Task: estimate the HSE06 result for S at the N position in wurtzite aluminium nitride (P63mc) (charge 0, spin 1/2, about Cs symmetry, nucleus: Al with 4 N at 1.88 to 1.91 Å, 3.26 Å from the atom with the most spin).
Answer: quadrupole coupling constant CQ(²⁷Al) -2.53 MHz, ηQ 0.43, ∫(ρ↑ − ρ↓) dV over the atom's Voronoi cell 0.012 electrons, s-orbital spin population in the atom's PAW sphere 0.005 electrons and l = 1 component of the spin population in the atom's PAW sphere 0.003 electrons